DFT results

- HfNi4Ta (space group #123): r²SCAN net magnetization 0.00 μ_B/atom
- Pb2IF3 (space group Cmcm): r²SCAN cell volume per atom 24.6 Å³ per atom